First-principles data

## Bi2CuO4 (bismuth copper oxide) (I4cm)
DFT (r2SCAN) results
rms displacement at 298 K (Bi, c): 0.090 Å
rms displacement at 298 K (Bi, perpendicular to c): 0.088 Å
rms displacement at 298 K (Cu, c): 0.095 Å
rms displacement at 298 K (Cu, perpendicular to c): 0.078 Å
rms displacement at 298 K (O, c): 0.112 Å
rms displacement at 298 K (O, perpendicular to c): 0.099 Å

## ordered GeTe0.75Se0.25 (R3m)
r2SCAN+rVV10 results
rms displacement at 298 K (Ge, c): 0.115 Å
rms displacement at 298 K (Ge, perpendicular to c): 0.119 Å
rms displacement at 298 K (Te, c): 0.105 Å
rms displacement at 298 K (Te, perpendicular to c): 0.100 Å
rms displacement at 298 K (Se, c): 0.125 Å
rms displacement at 298 K (Se, perpendicular to c): 0.118 Å

## Cu2MgSiSe2S2 (Fmm2)
DFT (r2SCAN) results
rms displacement at 298 K (S, a): 0.093 Å
rms displacement at 298 K (S, b): 0.098 Å
rms displacement at 298 K (S, c): 0.097 Å

## ZnIn2Se3S (P1)
r2SCAN+rVV10 results
rms displacement at 298 K (Se, a): 0.111 Å
rms displacement at 298 K (Se, b): 0.110 Å
rms displacement at 298 K (Se, c): 0.110 Å
rms displacement at 298 K (S, a): 0.111 Å
rms displacement at 298 K (S, b): 0.114 Å
rms displacement at 298 K (S, c): 0.111 Å

## In3AsS3 (Cm)
r2SCAN+rVV10 results
rms displacement at 298 K (S, a): 0.132 Å
rms displacement at 298 K (S, b): 0.161 Å
rms displacement at 298 K (S, c): 0.136 Å

## CaSc2VO6 (calcium scandium vanadium oxide) (P1)
r2SCAN+U results
rms displacement at 298 K (V, a): 0.065 Å
rms displacement at 298 K (V, b): 0.063 Å
rms displacement at 298 K (V, c): 0.064 Å
rms displacement at 298 K (O, a): 0.077 Å
rms displacement at 298 K (O, b): 0.078 Å
rms displacement at 298 K (O, c): 0.080 Å

## quartz-type BPO4
DFT (r2SCAN) results
rms displacement at 298 K (B, c): 0.064 Å
rms displacement at 298 K (B, perpendicular to c): 0.066 Å
rms displacement at 298 K (P, c): 0.054 Å
rms displacement at 298 K (P, perpendicular to c): 0.056 Å
rms displacement at 298 K (O, c): 0.078 Å
rms displacement at 298 K (O, perpendicular to c): 0.080 Å

## AgCu4F7 (Imm2)
DFT (r2SCAN) results
rms displacement at 298 K (Ag, a): 0.129 Å
rms displacement at 298 K (Ag, b): 0.228 Å
rms displacement at 298 K (Ag, c): 0.146 Å
rms displacement at 298 K (Cu, a): 0.115 Å
rms displacement at 298 K (Cu, b): 0.107 Å
rms displacement at 298 K (Cu, c): 0.123 Å

## Lu2W3O12 (lutetium tungsten oxide) (Pbcn)
DFT (r2SCAN) results
rms displacement at 298 K (O, a): 0.167 Å
rms displacement at 298 K (O, b): 0.170 Å
rms displacement at 298 K (O, c): 0.164 Å

## C40 TaSi2 (P6_222)
DFT (r2SCAN) results
rms displacement at 298 K (Ta, c): 0.046 Å
rms displacement at 298 K (Ta, perpendicular to c): 0.047 Å
rms displacement at 298 K (Si, c): 0.059 Å
rms displacement at 298 K (Si, perpendicular to c): 0.065 Å

## SrAg2TiS4 (strontium silver titanium sulfide) (I222)
DFT (r2SCAN) results
rms displacement at 298 K (Ag, a): 0.159 Å
rms displacement at 298 K (Ag, b): 0.161 Å
rms displacement at 298 K (Ag, c): 0.204 Å
rms displacement at 298 K (Sr, a): 0.155 Å
rms displacement at 298 K (Sr, b): 0.144 Å
rms displacement at 298 K (Sr, c): 0.117 Å

## Y2P4O13 (C222_1)
DFT (r2SCAN) results
rms displacement at 298 K (O, a): 0.117 Å
rms displacement at 298 K (O, b): 0.112 Å
rms displacement at 298 K (O, c): 0.106 Å

## C2H6KN4O4P (Fdd2)
r2SCAN+rVV10 results
rms displacement at 298 K (P, a): 0.115 Å
rms displacement at 298 K (P, b): 0.104 Å
rms displacement at 298 K (P, c): 0.113 Å
rms displacement at 298 K (O, a): 0.138 Å
rms displacement at 298 K (O, b): 0.127 Å
rms displacement at 298 K (O, c): 0.148 Å

## beta-LiAsSe2
DFT (r2SCAN) results
rms displacement at 298 K (Se, a): 0.123 Å
rms displacement at 298 K (Se, b): 0.127 Å
rms displacement at 298 K (Se, c): 0.125 Å

## Hg2CdS3 (mercury cadmium sulfide) (Cmc2_1)
r2SCAN+rVV10 results
rms displacement at 298 K (Hg, a): 0.189 Å
rms displacement at 298 K (Hg, b): 0.192 Å
rms displacement at 298 K (Hg, c): 0.202 Å
rms displacement at 298 K (Cd, a): 0.149 Å
rms displacement at 298 K (Cd, b): 0.148 Å
rms displacement at 298 K (Cd, c): 0.153 Å

## GaGeAsSe (P3m1)
r2SCAN+rVV10 results
rms displacement at 298 K (Ga, c): 0.130 Å
rms displacement at 298 K (Ga, perpendicular to c): 0.103 Å
rms displacement at 298 K (Ge, c): 0.128 Å
rms displacement at 298 K (Ge, perpendicular to c): 0.097 Å
rms displacement at 298 K (As, c): 0.121 Å
rms displacement at 298 K (As, perpendicular to c): 0.101 Å

## SrBiFeTiO6 (R3)
r2SCAN+U results
rms displacement at 298 K (Ti, c): 0.060 Å
rms displacement at 298 K (Ti, perpendicular to c): 0.067 Å
rms displacement at 298 K (O, c): 0.085 Å
rms displacement at 298 K (O, perpendicular to c): 0.088 Å

## SrRuF6 (C2)
DFT (r2SCAN) results
rms displacement at 298 K (Sr, a): 0.100 Å
rms displacement at 298 K (Sr, b): 0.108 Å
rms displacement at 298 K (Sr, c): 0.100 Å
rms displacement at 298 K (Ru, a): 0.093 Å
rms displacement at 298 K (Ru, b): 0.108 Å
rms displacement at 298 K (Ru, c): 0.101 Å

## ZnGeAsP (Cc)
DFT (r2SCAN) results
rms displacement at 298 K (As, a): 0.082 Å
rms displacement at 298 K (As, b): 0.082 Å
rms displacement at 298 K (As, c): 0.085 Å
rms displacement at 298 K (P, a): 0.083 Å
rms displacement at 298 K (P, b): 0.083 Å
rms displacement at 298 K (P, c): 0.081 Å

## ZnAl2Te2Se2 (C2)
r2SCAN+rVV10 results
rms displacement at 298 K (Zn, a): 0.121 Å
rms displacement at 298 K (Zn, b): 0.123 Å
rms displacement at 298 K (Zn, c): 0.120 Å
rms displacement at 298 K (Al, a): 0.102 Å
rms displacement at 298 K (Al, b): 0.103 Å
rms displacement at 298 K (Al, c): 0.105 Å

## Y2VO4(AsO4) (I-4m2)
DFT (r2SCAN) results
rms displacement at 298 K (O, c): 0.080 Å
rms displacement at 298 K (O, perpendicular to c): 0.098 Å

## Sn(SCN)2 (P-1)
r2SCAN+rVV10 results
rms displacement at 298 K (Sn, a): 0.180 Å
rms displacement at 298 K (Sn, b): 0.147 Å
rms displacement at 298 K (Sn, c): 0.178 Å
rms displacement at 298 K (C, a): 0.178 Å
rms displacement at 298 K (C, b): 0.138 Å
rms displacement at 298 K (C, c): 0.161 Å

## PO2F (P2_12_12_1)
r2SCAN+rVV10 results
rms displacement at 298 K (F, a): 0.138 Å
rms displacement at 298 K (F, b): 0.114 Å
rms displacement at 298 K (F, c): 0.162 Å

## GaPO3S (P1)
DFT (r2SCAN) results
rms displacement at 298 K (Ga, a): 0.094 Å
rms displacement at 298 K (Ga, b): 0.099 Å
rms displacement at 298 K (Ga, c): 0.105 Å
rms displacement at 298 K (P, a): 0.089 Å
rms displacement at 298 K (P, b): 0.094 Å
rms displacement at 298 K (P, c): 0.100 Å

## Ag2ScAlSe4 (silver scandium aluminum selenide) (Pmn2_1)
r2SCAN+rVV10 results
rms displacement at 298 K (Ag, a): 0.235 Å
rms displacement at 298 K (Ag, b): 0.205 Å
rms displacement at 298 K (Ag, c): 0.188 Å
rms displacement at 298 K (Sc, a): 0.134 Å
rms displacement at 298 K (Sc, b): 0.144 Å
rms displacement at 298 K (Sc, c): 0.152 Å

## BaAg2SiSe2S2 (C2)
r2SCAN+rVV10 results
rms displacement at 298 K (Si, a): 0.095 Å
rms displacement at 298 K (Si, b): 0.102 Å
rms displacement at 298 K (Si, c): 0.094 Å
rms displacement at 298 K (Se, a): 0.117 Å
rms displacement at 298 K (Se, b): 0.121 Å
rms displacement at 298 K (Se, c): 0.105 Å

## YBiV2O8 (I-4m2)
DFT (r2SCAN) results
rms displacement at 298 K (O, c): 0.090 Å
rms displacement at 298 K (O, perpendicular to c): 0.108 Å

## Ag2BiInS4 (silver bismuth indium sulfide) (Pmn2_1)
r2SCAN+rVV10 results
rms displacement at 298 K (In, a): 0.129 Å
rms displacement at 298 K (In, b): 0.160 Å
rms displacement at 298 K (In, c): 0.148 Å
rms displacement at 298 K (S, a): 0.132 Å
rms displacement at 298 K (S, b): 0.160 Å
rms displacement at 298 K (S, c): 0.166 Å

## Cu2HgSiTe2S2 (C2)
DFT (r2SCAN) results
rms displacement at 298 K (Cu, a): 0.132 Å
rms displacement at 298 K (Cu, b): 0.131 Å
rms displacement at 298 K (Cu, c): 0.132 Å
rms displacement at 298 K (Hg, a): 0.139 Å
rms displacement at 298 K (Hg, b): 0.139 Å
rms displacement at 298 K (Hg, c): 0.147 Å

## SrMo3(BO3)4 (P1)
r2SCAN+U results
rms displacement at 298 K (B, a): 0.071 Å
rms displacement at 298 K (B, b): 0.072 Å
rms displacement at 298 K (B, c): 0.071 Å
rms displacement at 298 K (O, a): 0.086 Å
rms displacement at 298 K (O, b): 0.086 Å
rms displacement at 298 K (O, c): 0.088 Å

## SrGa2As2O7 (R32)
DFT (r2SCAN) results
rms displacement at 298 K (Sr, c): 0.100 Å
rms displacement at 298 K (Sr, perpendicular to c): 0.107 Å
rms displacement at 298 K (Ga, c): 0.106 Å
rms displacement at 298 K (Ga, perpendicular to c): 0.090 Å
rms displacement at 298 K (As, c): 0.104 Å
rms displacement at 298 K (As, perpendicular to c): 0.096 Å

## LaScGe2O7 (C2)
DFT (r2SCAN) results
rms displacement at 298 K (Ge, a): 0.066 Å
rms displacement at 298 K (Ge, b): 0.071 Å
rms displacement at 298 K (Ge, c): 0.065 Å
rms displacement at 298 K (O, a): 0.089 Å
rms displacement at 298 K (O, b): 0.091 Å
rms displacement at 298 K (O, c): 0.099 Å